Computed values

Formula	Space group	Functional	Remark	Formation energy from the elements [eV per atom]
VNbTa4C2N4	No. 156	PBEsol	doubtful: it includes the strain energy of another functional's geometry	-1.14